First-principles data

## cubic perovskite LiO₃W (space group Pm-3m, no. 221)
r2SCAN results
density: 6.884 g/cm³
mean distance to the nearest neighbour: 2.091 Å
lattice constant a: 3.862 Å
mean distance from the Li site to its 12 nearest neighbours: 2.731 Å